Computed values

According to r2SCAN, Bi6CrO12 (space group R-3, #148) has a magnetic moment of 0.00 μ_B/atom.